DFT results

LDA (VWN) gives Hf4AlC3 [P63/mmc] a density of states within about 0.4 eV of the Fermi level of 0.232 states/eV per atom.
DFT (r2SCAN) gives CoAg3Au2Sn8 [Pm] a density of states within about 0.4 eV of the Fermi level of 0.419 states/eV per atom.